DFT results

decomposition of adsorbed MoO((CH3)3CN) to adsorbed Mo((CH3)3CN) and adsorbed O on Mo(110) by harmonic transition-state theory on r2SCAN+rVV10//rev-vdW-DF2 (remark: the same calculation in rev-vdW-DF2 missed its lab check on barriers; a bond is so stretched that an adsorbate may be little more than its pieces; a ligand is bound by another atom than usual; the saddle has no imaginary mode on a rigid slab; the barrier may be too low, as DFT didn't follow the whole path; an earlier saddle may be higher) => log10 of the reverse rate coefficient in s⁻¹ per surface site at 300 °C, for unit coverages of the reacting species 7.8
SiI3N(C(CH3)(NCH(CH3)2))(CH(CH3)2)* decomposition to SiI3* and iPr-amd* on NiSi(111) with Ni/Si termination, iPr-amd: N,N'-diisopropylacetamidinate by harmonic transition-state theory on optB88-vdW//rev-vdW-DF2 (remark: the same calculation in rev-vdW-DF2 missed its lab check on barriers; only an estimate, as no saddle converged) => log10 of the reverse rate coefficient in s⁻¹ per surface site at 300 °C, for unit coverages of the reacting species -8.8, log10 of the reactive sticking coefficient at 300 °C -0.1
CH2C(CH)CH2(ads) → CH2CCH2(ads) + CH(ads) on Si-terminated t-WSi2(112) by harmonic transition-state theory on r2SCAN+rVV10//rev-vdW-DF2 (remark: the same calculation in rev-vdW-DF2 missed its lab check on barriers; the surface itself rearranges; the barrier may be too low, as DFT didn't follow the whole path) => log10 of the reverse rate coefficient in s⁻¹ per surface site at 300 °C, for unit coverages of the reacting species 1.0
reaction Al(iPr-amd)I* → Al(iPr-amd)* + I* on Al/Co-terminated CoAl(110), iPr-amd: N,N'-diisopropylacetamidinate by harmonic transition-state theory on r2SCAN+rVV10//rev-vdW-DF2 (remark: the same calculation in rev-vdW-DF2 missed its lab check on barriers; the slab's lower magnetic state isn't used) => log10 of the reverse rate coefficient in s⁻¹ per surface site at 300 °C, for unit coverages of the reacting species 7.5